Calculated properties

## Ni₇PdAl₂ (P4/m)
r2SCAN meta-GGA results
total magnetic moment per atom: 0.32 μ_B/atom